DFT results

According to LDA, NiAs-type chromium monotelluride [P63/mmc] ([11-20]–[0001] shear strain: +1.5%) has an average DOS within approximately ±0.2 eV of the Fermi level of 0.737 states/eV per atom, an average electron speed at the Fermi level of 3.719 10⁵ m/s, a near-EF spin polarization of 37.54 %, a largest on-site spin moment of 3.377 μ_B, a strain energy of 0.798 meV/atom and a shear stress σs of 0.820 GPa. When unstrained CrTe (NiAs type, P63/mmc) is measured, the ordered moment is 2.45 μB (for Cr).
According to PET-MAD-S 1.6 (machine-learned potential), AlTaO4 (aluminum tantalate) [C2/m] (under uniaxial strain of +4.5% in the [010] direction) has a strain energy of 20.67 meV/atom and an axial stress under uniaxial loading (tensile positive) of 12.27 GPa.
According to HSE06@PBE, Al2O3 [R3m] (+1.5% uniaxial strain along [11-20]) has a calculated direct band gap of 5.692 eV. Measurements on unstrained Al2O3 (α (sapphire), R-3c) find a band gap of 8.8 eV.
According to PBE+U, Fe2GeO [Cmmm] (remark: doubtful: it relaxed to a cell whose proportions differ from the given one's by over 8%) has a calculated electronic band gap of 0.00 eV.
At the HSE06@PBE level, Zn3TeO6 (zinc orthotellurate) [R3] (-2.4% biaxial strain parallel to (0001)) shows a calculated direct band gap of 3.183 eV.
According to GGA-PBEsol, Pt2AgCu5 [Cmmm] (-0.75% biaxial strain in the (010) plane) has a calculated electronic band gap of 0.00 eV.
At the GGA-PBE level, TiCoNiSi6 [P3m1] shows a cell parameter a of 3.691 Å, a c-axis lattice parameter of 10.86 Å, a ρ of 4.330 g/cm³, a nearest-neighbor distance averaged over all atoms of 2.336 Å, a minimum first-shell distance around Ti of 2.611 Å and a largest Ti–ligand distance in the first coordination shell of 2.846 Å.
At the GGA-PBE level, CaNi2Ga9 [P6/mmm] shows a magnetization M of 0.00 μB per atom.
At the GGA-PBEsol level, CuZr2 [C2/m] (-3.6% biaxial strain in the (010) plane) shows a calculated electronic band gap of 0.00 eV. Measurements on unstrained CuZr2 (I4/mmm) find a band gap of 0 eV (a metal, no gap).
At the GGA-PBE level, Ca4Co13B4 [Cmmm] shows a cell volume per atom of 13.7 Å³/atom.
According to HSE, Na2Au2SeTe [P4mm] has a calculated direct band gap of 0.180 eV.
At the WC level, HgCd2S2Se [P3m1] (-0.8% biaxial strain parallel to (0001)) (remark: doubtful: the gap is so narrow that the bands may be crossed or inverted) shows a calculated electronic band gap of 0.09 eV.
At the GGA-PBE level, a freestanding sheet of MoS2 (molybdenum disulfide) (+2% uniaxial strain along the shortest lattice vector, other dimensions fixed) shows a min. optical phonon freq. at Γ (imag. as negative) of 272.0 cm^-1.
At the GGA-PBE level, Cu2TaNbO6 [R3] shows a hole effective mass (harmonic mean over directions) of 2.173 m₀.
At the GGA-PBE level, hafnium tin carbide MAX phase [P63/mmc] shows a formation energy from the elements of -0.79 eV per atom.
At the PBE+U level, Li2Eu2Hg [P4/mbm] shows a cell volume per atom of 29.6 Å³/atom.